DFT results

At the PBE+U level, rhombohedral Mn$_{2}$YSbO$_{6}$ in R3 shows a largest local spin magnetic moment μ$_{spin}$ of 4.600 μB.
At the r2SCAN level, monoclinic ordered Sn$_{0.25}$Ge$_{0.75}$S in C2/m (-3% isotropic strain within the (001) plane) shows an E$_{strain}$ of 14.82 meV atom⁻¹ and a ⟨σ$_{∥}$⟩ (tension positive) of -3.293 GPa.
According to PET-OMat-S (machine-learned potential), rhombohedral Fe$_{3}$InO$_{6}$ in R3 (+1.5% isotropic strain within the (0001) plane) has an E$_{strain}$ of 5.143 meV atom⁻¹ and a ⟨σ$_{∥}$⟩ (tension positive) of 4.840 GPa.
According to PBEsol, orthorhombic TiHfPb$_{2}$O$_{6}$ in Amm2 has a cell volume per atom of 13 A^3/atom.
At the MACE-MPA-0+D3(BJ) (machine-learned potential) level, trigonal BiSbTe$_{2}$ in P3m1 (-2.4% isotropic strain within the (0001) plane) shows an E$_{strain}$ of 6.142 meV atom⁻¹ and a ⟨σ$_{∥}$⟩ (tension positive) of -1.274 GPa.
According to PBE, RbC8 in Fddd (at 4 GPa) has a cell volume per atom of 13 A^3/atom.
According to HSE06, rhombohedral NbBiLi$_{2}$O$_{6}$ in R3 has a theoretical energy band gap of 2.6 eV.
According to PET-OMat-S (machine-learned potential), hexagonal WHfN$_{2}$ in P$\bar{6}$ has a ΔE$_{f}$ of -1.0 eV/atom.
At the r2SCAN level, tetragonal RuNb$_{3}$CN$_{2}$ in I4mm shows a cell volume per atom of 12 A^3/atom.
According to PBEsol, a sheet of Nb3S5Se (remark: doubtful) has a work function φ of 6.0 eV.
According to rev-vdW-DF2, hexagonal ordered W$_{0.5}$Mo$_{0.5}$Te$_{2}$ in P$\bar{6}$m2 (at 1 GPa) has an a-axis lattice constant of 3.532 Å, a c-axis lattice parameter of 13.88 Å, a crystal density of 8.746 g/cc, a ⟨d$_{NN}$⟩ of 2.736 Å, a shortest center-to-vertex distance in the W coordination polyhedron of 2.738 Å and a longest W–neighbour distance in the first coordination sphere of 2.738 Å.
At the PBE level, rhombohedral ordered ZnSe$_{0.5}$Te$_{0.5}$ in R3m shows a hole effective mass (harmonic mean over directions) of 0.175 m₀.